Crystal	Symmetry	Theory	Alloy formation enthalpy from the Pnma parent compounds SnSCNF and SnSeCNF [meV per atom]
Sn2SeSC2N2F2	Pmn21	optPBE-vdW	0.389